Calculated properties

amorphous oxide of Ga and Zn in the atomic ratio 1:2, Zn atom (bonded to 4 O; 3.24 Å from the defect) at an O vacancy holding two H (charge 0; as two H on metals; the missing O was bonded to 1 Ga and 3 Zn; nearest metals Ga at 1.8 Å, Zn at 2.1 Å, Zn at 2.2 Å, Zn at 3.1 Å and Zn at 3.2 Å); r²SCAN (remark: not checked against measurements; a learned potential made the glass; includes a lasting rearrangement of the glass; with the core hole its sign may differ); initial-state Zn 1s core-level shift (CLS) from the mean Zn binding energy in the defect-free film: 0.04 eV; defect-induced initial-state shift in the Zn 1s binding energy of the same atom: 0.02 eV
amorphous oxide of Ga and Zn in the atomic ratio 1:5, Zn atom (bonded to 5 O; 3.41 Å from the defect) at an O vacancy holding two H (charge +2; as one H on metal and a hydroxyl; the missing O was bonded to 1 Ga and 3 Zn; nearest metals Ga at 1.7 Å, Zn at 2.1 Å, Zn at 2.1 Å, Zn at 2.3 Å and Zn at 3.4 Å); r²SCAN (remark: not checked against measurements; a learned potential made the glass; without the cell's charged background, about 0.2 eV higher per unit of positive charge; with the core hole its sign may differ); initial-state Zn 1s core-level shift (CLS) from the mean Zn binding energy in the defect-free film: -0.46 eV; defect-induced initial-state shift in the Zn 1s binding energy of the same atom: -0.02 eV
amorphous oxide of Ga and Zn in the atomic ratio 1:1, Zn atom (bonded to 4 O; 3.24 Å from the defect) at an O vacancy holding one H (charge -1; as H on metal; the missing O was bonded to 1 Ga and 3 Zn; nearest metals Ga at 1.8 Å, Zn at 2.6 Å, Zn at 2.6 Å, Zn at 2.7 Å and Ga at 2.8 Å); r²SCAN (remark: not checked against measurements; a learned potential made the glass; metals trap two of the electrons; includes a lasting rearrangement of the glass; without the cell's charged background, about 0.2 eV higher per unit of positive charge; with the core hole its sign may differ); initial-state Zn 1s core-level shift (CLS) from the mean Zn binding energy in the defect-free film: -0.19 eV; defect-induced initial-state shift in the Zn 1s binding energy of the same atom: 0.15 eV